Calculated properties

When the complexation equilibrium [Fe(H$_2$O)$_6$]²⁺ + Br⁻ ⇌ [FeBr(H$_2$O)$_5$]⁺ + H$_2$O in water is calculated with r2SCAN-D4/SMD//B3LYP-D4 with no outer waters (remark: the same calculation in ωB97M-V/SMD missed its lab check; the method's mean absolute error on like measurements is 10.1 log units), the log10 of the binding constant at 25 °C is 6.9. When the formation of [GeF(H$_2$O)$_2$]⁺ from [Ge(H$_2$O)$_4$]²⁺ and F⁻ in aqueous solution with release of 2 H$_2$O is calculated with ωB97M-V/SMD//B3LYP-D4 with no outer waters (remark: this method missed its lab check; the method's mean absolute error on like measurements is 9.3 log units), the log10 of the binding constant at 25 °C is 27.9 and the standard Gibbs energy of reaction at 25 °C is -159.4 kJ/mol.